{"formula": "Si self-diffusion along the Σ11 (113)[1-10] symmetric tilt grain boundary in diamond-cubic Si", "case": "charge state 0", "xc": "DFT-PBEsol", "remark": "not checked against measurements; not relaxed in its magnetic state", "activation energy in the easiest direction minus the bulk value [eV]": -1.30}
{"formula": "Ru diffusion along the coincidence interface of Rh(111) with Ti-terminated TiN(111)", "case": "matched at 16:13 surface cells, rotated by 13.9°, TiN strained by -0.4% and -0.4%", "xc": "DFT-PBEsol", "remark": "the same calculation in r2SCAN missed its lab check; an idealized interface; metastable, as the host can rebuild around the defect; not relaxed in its magnetic state", "activation energy in the easiest direction minus the bulk value [eV]": -0.51, "segregation-corrected activation energy difference, Qgb + E_seg − Q_bulk (easiest direction) [eV]": -0.44}
{"formula": "Fe transport along the coincidence interface of Cu(111) with β-Si3N4(0001)", "case": "near-coincidence 9:1 cell, rotated through 0°, Si3N4 layer under -0.3% and -0.3% in-plane strain", "xc": "DFT-PBEsol", "remark": "the same calculation in r2SCAN missed its lab check; an idealized interface; may depend on the cell's width", "activation energy in the easiest direction minus the bulk value [eV]": -0.01, "segregation-corrected activation energy difference, Qgb + E_seg − Q_bulk (easiest direction) [eV]": -0.46}
{"formula": "Bi diffusion along the Rh(111)/O-terminated α-quartz SiO2(0001) coincidence interface", "case": "near-coincidence 13:4 cell, rotated through 13.9°, SiO2 layer under -1.5% and -1.5% in-plane strain", "xc": "DFT-r2SCAN", "remark": "this method missed its lab check; an idealized interface; metastable, as the host can rebuild around the defect; the defect probably lies lower away from the interface; may depend on the cell's width", "activation energy in the easiest direction minus the bulk value [eV]": -0.57, "segregation-corrected activation energy difference, Qgb + E_seg − Q_bulk (easiest direction) [eV]": -2.41}
{"formula": "Cl migration along the Σ5 (210)[001] symmetric tilt grain boundary in fcc Cu", "xc": "DFT-r2SCAN", "remark": "this method missed its lab check; may depend on the cell's width", "activation energy in the easiest direction minus the bulk value [eV]": -0.44, "segregation-corrected activation energy difference, Qgb + E_seg − Q_bulk (easiest direction) [eV]": -1.81}
{"formula": "Ru diffusion along the coincidence interface of Cu(111) with Ti(0001)", "case": "matched at 4:3 surface cells, rotated by 30°, Ti strained by -0.6% and -0.6%", "xc": "DFT-r2SCAN", "remark": "this method missed its lab check; an idealized interface; metastable, as the host can rebuild around the defect; the defect probably lies lower away from the interface", "activation energy in the easiest direction minus the bulk value [eV]": -0.80, "segregation-corrected activation energy difference, Qgb + E_seg − Q_bulk (easiest direction) [eV]": -1.97}